compound; system; method; remark; result
Te-doped BAs (F-43m, 3.12% of As sites substituted, 1.1×10²¹ cm⁻³); periodic array of neutral dopants, at the undoped r2SCAN lattice, no spin-orbit coupling; TASK on r²SCAN geometries; the same calculation in HSE06 missed its lab check; "Fermi level above the valence band edge 1.827 eV; optical effective mass of the electrons 0.351 m_e; unscreened plasma energy 2.12 eV"
AlN (P63mc) with O on 6.25% of the N sites (3.0×10²¹ cm⁻³); periodic array of neutral dopants, at the undoped r2SCAN lattice, no spin-orbit coupling; r2SCAN meta-GGA; "the same calculation in HSE06 missed its lab check; the Fermi level is uncertain; the sampled k-points may miss some valleys"; "Fermi level above the valence band edge 5.822 eV; rise of the absorption edge 1.063 eV"
rutile GeO2 (P42/mnm) doped with F on 3.12% of the O sites (2.2×10²¹ cm⁻³); periodic array of neutral dopants, at the undoped r2SCAN lattice, no spin-orbit coupling; TASK on r²SCAN geometries; the same calculation in HSE06 missed its lab check; "Fermi level above the valence band edge 4.743 eV; rise of the absorption edge 1.676 eV; optical effective mass of the electrons 0.564 m_e; unscreened plasma energy 2.34 eV"
tantalum-doped α-Ga2O3 (R-3c), 6.25% Ga-site substitution, 2.6×10²¹ cm⁻³; periodic array of neutral dopants, at the undoped r2SCAN lattice, no spin-orbit coupling; r2SCAN meta-GGA; "the same calculation in HSE06 missed its lab check; dopant states pin the Fermi level, so the carrier count is an estimate"; "Fermi level above the valence band edge 4.691 eV; optical effective mass of the electrons 0.427 m_e; unscreened plasma energy 1.61 eV"
rutile GeO2 (P42/mnm) doped with H on 3.12% of the O sites (2.2×10²¹ cm⁻³); periodic array of neutral dopants, at the undoped r2SCAN lattice, no spin-orbit coupling; HSE06 on r²SCAN geometries; "this method missed its lab check; the band is ill-defined, so it's taken as rigid; dopant states pin the Fermi level, so the carrier count is an estimate"; "Fermi level above the valence band edge 5.029 eV; rise of the absorption edge 1.479 eV"
F-43m BP containing 6.7×10²⁰ cm⁻³ of Te_P defects (1.56% of P sites); periodic array of neutral dopants, at the undoped r2SCAN lattice, no spin-orbit coupling; HSE06 on r²SCAN geometries; this method missed its lab check; "Fermi level above the valence band edge 2.109 eV; optical effective mass of the electrons 0.369 m_e; unscreened plasma energy 1.58 eV"
F-43m InSb containing 4.5×10²⁰ cm⁻³ of Te_Sb defects (3.12% of Sb sites); periodic array of neutral dopants, at the undoped r2SCAN+rVV10 lattice, no spin-orbit coupling; r2SCAN meta-GGA; "the same calculation in HSE06 missed its lab check; the sampled k-points may miss some valleys"; "Fermi level above the valence band edge 1.048 eV; rise of the absorption edge 1.015 eV; optical effective mass of the electrons 0.184 m_e; unscreened plasma energy 1.84 eV"
Zn2SnO4 (P4122) with 6.25% of the Zn sites occupied by Ti (1.5×10²¹ cm⁻³); periodic array of neutral dopants, site beside 6 O, at the undoped r2SCAN lattice, site symmetry 2, no spin-orbit coupling; TASK on r²SCAN geometries; "the same calculation in HSE06 missed its lab check; the Fermi level is uncertain"; "Fermi level above the valence band edge 4.191 eV; rise of the absorption edge 1.296 eV"